Calculated properties

DFT (PBEsol) run on orthorhombic Ni₄SiGe [Pmn2₁, no. 31] finished: volume = 11.0 A^3/atom
r²SCAN+rVV10 run on trigonal KAgRuCl₆ [P312, no. 149] finished: net spin moment = 0.22 μB/atom
r²SCAN-L run on tetragonal CrPt₅P [P4/mmm, no. 123], AFM stacking of FM (100) layers finished: net spin moment = 0.00 μB/atom
HSE06+D3(BJ) run on C13H10N4S5 [C2] finished: theoretical bandgap energy = 1.31 eV
DFT (r2SCAN) run on orthorhombic Pt₂PbSn [Fdd2, no. 43] finished: lowest Γ-point phonon frequency excluding acoustic modes (imaginary reported as negative) = 44.52 cm⁻¹
DFT (PBEsol) run on orthorhombic FePd₆Ni₂ [Fmmm, no. 69] finished: theoretical bandgap energy = 0.00 eV
GW (G₀W₀@r²SCAN) run on orthorhombic AlB₃N₂As₂ [Pmm2, no. 25] finished: theoretical bandgap energy = 0.31 eV
hybrid DFT (HSE06) run on orthorhombic PbSi₅Ge₆ [C222, no. 21] (remark: doubtful: it includes the strain energy of another functional's geometry) finished: enthalpy of formation = 0.10 eV/atom
DFT (r2SCAN) run on rhombohedral Pb₂Hg₂SSe₃ [R3m, no. 160] finished: m_e* = 0.12 m₀
DFT (r2SCAN) run on orthorhombic WTiSi₂ [Pmn2₁, no. 31], (010) plane strained biaxially by -2.4% finished: longest W–neighbour distance in the first coordination sphere = 2.560 Å, out-of-plane strain normal to (010) = 2.470 %
PET-OMAD-S (machine-learned potential) run on orthorhombic In₄AlPBi₄ [Imm2, no. 44] finished: volume = 33.5 A^3/atom
mTASK run on trigonal Ti₆Y₂N [P3̄m1, no. 164], external pressure of 1.5 GPa finished: theoretical bandgap energy = 0.00 eV
DFT (PBEsol) run on triclinic Zr₃Ti₃N [P1, no. 1], external pressure of 1.5 GPa finished: volume = 17.2 A^3/atom
GW (G₀W₀@r²SCAN) run on cubic NaVBr₆ [F4̄3m, no. 216] finished: theoretical E_g (direct) = 1.641 eV, optical transition energy (median) = 2.837 eV
hybrid DFT (HSE06) run on trigonal Ga₂Al₄P₅As [P3m1, no. 156], (0001) plane strained biaxially by -1.5% finished: volume = 20.3 A^3/atom
MACE-MPA-0 (machine-learned potential) run on tetragonal Sc₃Ru₂Ga [P4/mmm, no. 123] finished: arithmetic mean of the Voigt and Reuss shear moduli = 59.72 GPa, Young's modulus E in the Hill approximation = 151.5 GPa, C11 = 215.0 GPa, C12 = 66.61 GPa, C13 = 66.95 GPa, C33 = 159.7 GPa
PET-OMat-S (machine-learned potential) run on hexagonal PdIr₃Ge₂ [P6̄m2, no. 187] finished: C11 = 259.4 GPa, C12 = 329.3 GPa, C13 = 134.2 GPa, C33 = 350.1 GPa, C44 = 55.76 GPa
AM05 run on hexagonal TaCr₂AlC₂ [P6₃/mmc, no. 194] finished: electronic DOS in a window of about ±0.4 eV centered on the Fermi energy = 0.622 states/eV per atom, spin polarization P close to the Fermi level = 23.53 %, highest spin magnetic moment among all atomic sites = 1.426 μ_B
HSE06+D3(BJ) run on 6R-TaSe₂, external pressure of 3 GPa finished: electronic DOS in a window of about ±0.2 eV centered on the Fermi energy = 0.413 states/eV per atom
MS2 run on monoclinic ScAg₃As₂O₈ [C2/m, no. 12], (100) plane strained biaxially by +1.6% finished: m_e* = 0.37 m₀
hybrid DFT (HSE06) run on monoclinic RbBrI₆ [C2/m, no. 12], using the CsBrI₆ cell parameters (remark: doubtful) finished: optical transition energy (median) = 3.858 eV
PBEsol+DMFT run on orthorhombic TaCo₂ [Cmcm, no. 63] finished: largest local d moment surviving at long times in the paramagnet = 0.253 μ_B, largest equal-time local magnetic moment of any d shell = 1.462 μ_B, quasiparticle mass renormalization = 1.419
Stillinger-Weber (force field) run on ZnSe, [110], [001] shear strain component = +1.2% finished: strain energy = 0.309 meV/atom, shear stress = 0.363 GPa
rev-vdW-DF2 run on hexagonal NbS₂ [P6̄m2, no. 187], external pressure of 1 GPa finished: electronic DOS in a window of about ±0.2 eV centered on the Fermi energy = 0.891 states/eV per atom, mean magnitude of the group velocity on the Fermi surface = 2.457 10⁵ m/s
DFT (PBEsol) run on Ta3Ag2 [I4/mmm] finished: C33 = 249.0 GPa, C44 = 91.83 GPa, polycrystalline Poisson's ratio ν (Hill average) = 0.320, speed of sound (longitudinal, polycrystalline) = 4.368 km/s, v_t (polycrystal) = 2.246 km/s, Θ_D (elastic) = 290.3 K
PET-OMat-S (machine-learned potential) run on tetragonal LaIr₂Ga₂ [P4/nmm, no. 129] finished: volume = 19.3 A^3/atom
PET-OMat-S (machine-learned potential) run on La8Sc2Sb2SeS3 [C2/m] finished: lowest Γ-point phonon frequency excluding acoustic modes (imaginary reported as negative) = -108.8 cm⁻¹
hybrid DFT (HSE06) run on CaMn3SiGe3O12 [R-3] (remark: not the ground state) finished: theoretical bandgap energy = 2.75 eV
SCAN+rVV10 run on wurtzite GaP finished: m_e* = 0.18 m₀ [measured: GaP (F-43m): electron mass = 0.25 m_e (n-type, cyclotron mass, B along [100], pulsed-field cyclotron resonance)]
hybrid DFT (HSE06) run on tetragonal Cu₆MgGe [P4/mmm, no. 123] (remark: doubtful: it relaxed to a cell whose proportions differ from the given one's by over 8%) finished: electronic DOS in a window of about ±0.2 eV centered on the Fermi energy = 0.233 states/eV per atom
DD-PBE0 run on cubic Cs₂TlAlCl₆ [Fm3̄m, no. 225], (111) plane strained biaxially by -1.5% finished: theoretical E_g (direct) = 6.330 eV
rVV10 run on monoclinic C₁₀H₁₀O₂S₂ [C2/c, no. 15], (010) in-plane biaxial strain of +1.5%, no out-of-plane cell relaxation finished: m_e* = 2.65 m₀